First-principles data

## Na on InGaAs2(110)
DFT (r2SCAN) results
interface energy: -0.72 J/m2

## tetragonal Ca2ZnN2(001) with a cubic LaPd3(110) overlayer
r²SCAN+rVV10 results
remark: this method failed a lab check: work of separation
ideal work of separation: 1.65 J/m2

## crystalline VN/amorphous HfO2 stack
DFT (r2SCAN) results
remark: a learned potential made the glass
workfunction of the detached gate metal: 3.370 eV
unrelaxed Wad: 1.685 J/m2

## orthorhombic SrBi2Ta2O9(110) with a hexagonal Cr2AlC(10-10) overlayer
r²SCAN+rVV10 results
remark: this method failed a lab check: work of separation
ideal work of separation: 1.35 J/m2

## BAs(001) contacted by VN
r²SCAN with HSE06 band edges results
remark: this method failed a lab check: a barrier's change between two contacts on one III–V crystal; this method failed a lab check: a barrier's change between two nitrides or other such compounds on Si or Ge
Schottky barrier Φn: 1.34 eV
Schottky barrier Φp: 0.42 eV

## β-AlInxGa1−xO3 (x = 0.25)–β-(AlxGa1−x)2O3 (x = 0.25) heterointerface (substrate: β-Al0.5Ga1.5O3(−201))
a dielectric-dependent hybrid + spin-orbit coupling results
remark: this method failed a lab check: barrier for holes
band offset VBM(first layer) − VBM(second layer): 0.029 eV

## InSe(0001) [P63/mmc] with a trigonal ZrTe2(0001) overlayer
r²SCAN+rVV10 results
minimum interfacial distance: 3.85 Å
interface dipole: -0.05 eV

## C2/m Lu2Si2O7(010) on F-43m CdTe(110)
r²SCAN+rVV10 results
ideal work of separation: 0.69 J/m2
minimum interfacial distance: 2.29 Å
interface dipole: -1.86 eV